First-principles data

We ran r²SCAN on MgCrO4 (Cmcm) and found that its ρ is 3.22 g/cm³, its E$_{compound}$ − E$_{competing}$ phases is -82 meV/atom and its cohesive energy E$_c$ is 5.04 eV atom⁻¹.
We ran r2SCAN+rVV10 on orthorhombic BaF2 (Pnma) and found that its net spin moment is 0.00 μB per atom.
When Al$_2$AsTe (R$\bar{3}$m, No. 166) is calculated with HSE, the computed energy gap is 1.54 eV.
We ran GGA-PBE on NaSb(BF$_4$)F$_3$ (Pmn2$_1$, No. 31) and found that its net spin moment is 0.00 μB per atom.
We ran r2SCAN+U on FeSb$_2$O$_6$ (P1, No. 1) and found that its volume is 11.9 Å³/atom.
When Sc3Pt3Sn2 (P63/mcm) is calculated with r²SCAN, the net spin moment is 0.00 μB per atom.
We ran r²SCAN on Zr$_2$Al (Cmmm, No. 65) and found that its ΔH$_f$ is -0.36 eV atom⁻¹.
When Li$_2$Cu$_2$F$_7$ (Cc, No. 9) is calculated with r²SCAN, the computed energy gap is 0.09 eV.